DFT results

Q: What does WC give for Pb₂ZnSe₃ (space group P3m1)?
A: The electron effective mass is 0.43 m_e.

Task: estimate the DFT (r2SCAN) result for Ca₂In₂O₅ (space group Ima2) (+0.5% biaxial strain in the (001) plane) (remark: doubtful).
Answer: hole mass (harmonic mean over directions) 0.912 m_e